Calculated properties

AgCdAlTe3 (space group No. 20) by HSEsol => enthalpy of formation -0.48 eV per atom